Computed values

Within r²SCAN, interstitial Cl in Ti2N (space group P42/mnm) (most stable site, Cl takes a site of N and pushes that atom out, Cl next to 6 Ti, host N displaced off the lattice sites) is found to have a shortest Cl-Ti interatomic distance of 2.22 Å and a distance from Cl to the nearest ideal N lattice site (vacant) of 0.03 Å.